Calculated properties

When Sn2SiGe5 (space group No. 8) is calculated with DFT-r2SCAN, the heat of formation is 0.05 eV per atom.

When Pb3GeS3Se (space group No. 160) is calculated with PET-MAD-S 1.6 (machine-learned potential), the heat of formation is -0.54 eV per atom.

We ran r2SCAN+rVV10 on Hg3S2Se (space group No. 15) and found that its heat of formation is -0.25 eV per atom.

We ran RPA@r2SCAN on Ti2Ir (space group I4/mmm) and found that its heat of formation is -0.72 eV per atom.

We ran DFT-PBEsol on Y6As2PSb3 (space group No. 12) and found that its heat of formation is -1.39 eV per atom.

We ran DFT-PBEsol on LiCaCoH6 (space group No. 216) and found that its heat of formation is -0.49 eV per atom.

When CoCu2In (space group No. 123) is calculated with MACE-MPA-0 (machine-learned potential), the heat of formation is 0.12 eV per atom.

We ran WC on Hf4N (space group Pm-3m) and found that its heat of formation is -0.77 eV per atom.

We ran r2SCAN+rVV10 on Al2Zr2Zn (space group No. 139) (remark: doubtful: it includes the strain energy of another functional's geometry) and found that its heat of formation is -0.32 eV per atom.

We ran DFT-PBEsol on BeHgZn3S3Te2 (space group No. 8) and found that its heat of formation is -0.51 eV per atom.

We ran RPA@r2SCAN on LiYPdSi (space group No. 216) and found that its heat of formation is -0.71 eV per atom.

When In6AlAs6P (space group No. 160) is calculated with DFT-r2SCAN, the heat of formation is -0.41 eV per atom.

We ran r2SCAN+rVV10 on TlSnI3 (space group R-3) and found that its heat of formation is -0.81 eV per atom.

We ran SevenNet-0 (machine-learned potential) on PbSi5C4Ge2 (space group No. 156) (remark: doubtful: it relaxed to a cell whose proportions differ from the given one's by over 8%) and found that its heat of formation is 0.35 eV per atom.

When C15 NaPt2 (space group No. 227) is calculated with MS-PBEl, the heat of formation is -0.34 eV per atom.

We ran r2SCAN+SOC on In2SiS (space group No. 166) and found that its heat of formation is -0.10 eV per atom.

When Zr3TiCo4Si4 (space group No. 107) is calculated with SevenNet-0 (machine-learned potential), the heat of formation is -0.83 eV per atom.

When Sm2Rh6BC (space group No. 225) is calculated with DFT-PBEsol, the heat of formation is -0.45 eV per atom.

We ran TM on Ga6AlN7 (space group No. 119) (remark: doubtful: it includes the strain energy of another functional's geometry) and found that its heat of formation is -0.67 eV per atom.

When W2CrFe (space group No. 225) is calculated with MACE-MPA-0 (machine-learned potential), the heat of formation is 0.12 eV per atom.

When Al4NP3 (space group No. 38) is calculated with DFT-PBEsol, the heat of formation is -0.59 eV per atom.

When ZrMo5C6 (space group No. 123) is calculated with rMS-RPBEl (remark: doubtful: it includes the strain energy of another functional's geometry), the heat of formation is 0.03 eV per atom.

When ScBiSe2Cl2 (space group No. 8) is calculated with HSE06+D3(BJ), the heat of formation is -1.45 eV per atom.

When ScMnFeCo3 (space group No. 160) is calculated with DFT-r2SCAN, the heat of formation is -0.26 eV per atom.

We ran MACE-MPA-0 (machine-learned potential) on Sc3HfZn4 (space group No. 123) and found that its heat of formation is -0.33 eV per atom.

When ZrAuCu (space group No. 187) is calculated with DFT (LDA), the heat of formation is -0.40 eV per atom.

We ran MACE-MPA-0 (machine-learned potential) on TaNbTe2 (space group No. 189) (remark: doubtful: it relaxed to a cell whose proportions differ from the given one's by over 8%) and found that its heat of formation is -0.02 eV per atom.

We ran r2SCAN+rVV10 on Cu2MnSnSSe3 (space group No. 8) and found that its heat of formation is -0.53 eV per atom.

When BaSrCdF6 (space group No. 44) is calculated with vdW-DF2, the heat of formation is -3.76 eV per atom.

When NbTaC2 (space group No. 99) is calculated with DFT-r2SCAN, the heat of formation is -0.72 eV per atom.

We ran DFT-r2SCAN on Zn3Pt6CoNi2 (space group No. 12) and found that its heat of formation is -0.38 eV per atom.

We ran MS-B86bl on SrAuIn2Ge (space group No. 107) and found that its heat of formation is -0.53 eV per atom.